{"formula": "Sn2GeSSe5", "sg": "Cm", "case": "two-dimensional crystal, 1 layer", "xc": "PET-OMat-S+D3(BJ) (machine-learned potential)", "ΔE_f [eV per atom]": -0.23}
{"formula": "Bi3SbO4Br4", "sg": "I4mm", "xc": "DFT-LDA", "ΔE_f [eV per atom]": -1.49}
{"formula": "LaYNb2O8", "sg": "C2", "xc": "SevenNet-0 (machine-learned potential)", "ΔE_f [eV per atom]": -3.12}
{"formula": "Li2ZnCdP2", "sg": "P-4m2", "xc": "WC", "ΔE_f [eV per atom]": -0.48}